Within PBEsol, CoNi2Ga (P4/mmm) (-1% biaxial strain in the (001) plane) is found to have a frequency of the lowest Γ-point optical mode (negative values denote imaginary frequencies) of 161.7 cm-1. Within r2SCAN, FeCoIn (P3m1) is found to have a net magnetic moment μ of 1.28 Bohr magnetons per atom. Within GAM, C2Cl16Si6 (P-1) (remark: doubtful) is found to have a reciprocal of the direction-averaged inverse hole effective mass of 7.093 mₑ. CuGa4MnSe8 (R3m) (+1.5% biaxial strain in the (0001) plane) was studied in r2SCAN, where its atomic volume equals 22.0 A^3/atom. C6H6BrN (P2_1/m) was studied in PBEsol+D3 (remark: doubtful), where its CBM effective mass equals 4.52 mₑ. CoPd (Pmma) was studied in LDA, where its theoretical energy gap equals 0.00 eV. When Pd0.5Co0.5 (alloy) is measured, the band gap is 0 eV (metallic, no gap). Within PBEsol, PdZn (Pmmn) is found to have a unit cell dimension a of 2.791 Å, a b-axis length of 3.815 Å, a length of lattice vector c of 5.274 Å, a mass per unit volume of 10.16 g/cm3 and an average nearest-neighbor distance of 2.594 Å. Ba2Pt3CuSn4 (P-4m2) (+1.5% uniaxial strain along [001]) was studied in HISS+SOC, where its theoretical energy gap equals 0.00 eV. Within LDA, C8H8O2Te2 (P-1) (at 1.5 GPa) is found to have a theoretical energy gap of 0.00 eV. Within HSE03, Y3ScGeBiS2 (Pm) is found to have an atomic volume of 23.9 A^3/atom. Y4BiSb3 (Cmmm) was studied in r2SCAN, where its atomic volume equals 30.3 A^3/atom. IrAlO4 (I4_1md) was studied in LDA, where its density of electronic states g(E) within roughly 0.4 eV on either side of the Fermi level equals 0.319 states/eV per atom. Cr2ZrS4 (C2/m) (spins alternating (100) planes) was studied in vdW-DF2 (remark: doubtful: it includes the strain energy of another functional's geometry), where its energy relative to the FM-initialized state equals 43.87 meV per Cr atom. In6O3N2 (C2/m) was studied in vdW-DF3-opt2, where its atomic volume equals 15.4 A^3/atom. Within PET-OMat-S (machine-learned potential), BaTiO3 (Amm2) (+4.5% shear strain between [010] and [100]) is found to have an energy difference ΔE with respect to the unstrained lattice of 9.095 meV atom⁻¹ and a shear stress τ of 4.797 GPa. LiCo2IO6 (R3) was studied in r2SCAN, where its atomic volume equals 9.8 A^3/atom.